polar orthorhombic (Pca21) ZrO2 with B on 12.5% of the cation sites and compensating vacancies on 3.12% of the O sites, stress-free, one quasi-random Zr28B4O62 cell, uniform polarization reversal through the tetragonal structure / HSE06 on r²SCAN+rVV10 geometries (remark: not checked against measurements; the polar phase is strongly distorted; the band's highest image may be no saddle; the tetragonal structure is distorted) / switching barrier 67.6 meV per formula unit
polar o-Hf0.5Zr0.5O2 with 6.25% of the cations replaced by Ge, (001) film at -2% biaxial strain, one quasi-random Hf15Zr15Ge2O64 cell, uniform polarization reversal with oxygen crossing the cation planes, through Pbcm / PBEsol (remark: not checked against measurements) / switching barrier 134.8 meV per formula unit / energy of the reversed state relative to the start, with the dopants left in place 1.5 meV per formula unit / spontaneous polarization (half the charge switched along c) 73.5 μC/cm²
wz-Al0.75Sc0.25N with a cation-site B concentration of 8.33%, (0001) film at -2% biaxial strain, one quasi-random Al32Sc12B4N48 cell, lowest unconstrained path found for polarization reversal in 48 formula units / PBEsol (remark: not checked against measurements) / switching barrier 48.8 meV per formula unit
La–Al co-doped polar o-phase HfO2 (Pca2_1) with La on 3.12% and Al on 3.12% of cation sites, compensated by vacancies on 1.56% of O sites, stress-free, one quasi-random Hf30LaAlO63 cell, uniform polarization reversal through the tetragonal structure / r2SCAN (remark: not checked against measurements; the tetragonal structure is distorted) / switching barrier 50.5 meV per formula unit / energy of the reversed state relative to the start, with the dopants left in place 22.6 meV per formula unit / spontaneous polarization (half the charge switched along c) 46.7 μC/cm²
wurtzite ZnO with Ti on 2.08% of the cation sites and compensating vacancies on 2.08% of the cation sites, stress-free, one quasi-random Zn46TiO48 cell, lowest unconstrained path found for polarization reversal in 48 formula units / r2SCAN (remark: not checked against measurements) / switching barrier 52.9 meV per formula unit
Y–Ga co-doped polar o-phase ZrO2 (Pca2_1) with Y on 6.25% and Ga on 6.25% of cation sites, compensated by vacancies on 3.12% of O sites, stress-free, one quasi-random Zr28Y2Ga2O62 cell, uniform polarization reversal with oxygen crossing the cation planes, through Pbcm / r²SCAN+rVV10 (remark: not checked against measurements) / switching barrier 134.7 meV per formula unit / energy of the reversed state relative to the start, with the dopants left in place 39.4 meV per formula unit / spontaneous polarization (half the charge switched along c) 77.5 μC/cm²
polar orthorhombic (Pca21) ZrO2 with Ce on 18.8% of the cation sites, stress-free, one quasi-random Zr26Ce6O64 cell, uniform polarization reversal with the polar and spacer layers swapping roles / PBEsol (remark: not checked against measurements) / switching barrier 11.5 meV per formula unit / energy of the reversed state relative to the start, with the dopants left in place 2.3 meV per formula unit / spontaneous polarization (half the charge switched along c) 43.4 μC/cm²
polar Pca2₁ phase of HfO2 with 3.12 cat.% In and 3.12 cat.% Ta, stress-free, one quasi-random Hf30InTaO64 cell, uniform polarization reversal with oxygen crossing the cation planes, through Pbcm / LDA (remark: not checked against measurements) / switching barrier 161.1 meV per formula unit / energy of the reversed state relative to the start, with the dopants left in place -0.1 meV per formula unit / spontaneous polarization (half the charge switched along c) 67.6 μC/cm²
Ca/Si co-substituted wurtzite AlN with cation-site fractions of 8.33% Ca and 8.33% Si, (0001) film at +3% biaxial strain, one quasi-random Al40Ca4Si4N48 cell, lowest unconstrained path found for polarization reversal in 48 formula units / r²SCAN+rVV10 (remark: not checked against measurements) / switching barrier 69.0 meV per formula unit
polar orthorhombic (Pca21) ZrO2 with Mg on 3.12% of the cation sites and compensating vacancies on 1.56% of the O sites, (001) film at +1% biaxial strain, one quasi-random Zr31MgO63 cell, uniform polarization reversal through the tetragonal structure / PBEsol (remark: not checked against measurements) / switching barrier 33.9 meV per formula unit / energy of the reversed state relative to the start, with the dopants left in place 6.6 meV per formula unit / spontaneous polarization (half the charge switched along c) 46.7 μC/cm²
layer-ordered wurtzite AlN with In on 8.33% of cation sites, all in every second (0001) cation layer, stress-free, Al44In4N48 cell, lowest unconstrained path found for polarization reversal in 48 formula units / LDA (remark: not checked against measurements) / switching barrier 96.3 meV per formula unit
polar orthorhombic (Pca21) HfO2 with Ba on 3.12% of the cation sites and compensating vacancies on 1.56% of the O sites, (111) film at +1% biaxial strain, one quasi-random Hf31BaO63 cell, uniform polarization reversal with the polar and spacer layers swapping roles / r2SCAN (remark: not checked against measurements) / switching barrier 58.5 meV per formula unit / energy of the reversed state relative to the start, with the dopants left in place 22.2 meV per formula unit / spontaneous polarization (half the charge switched along c) 45.3 μC/cm²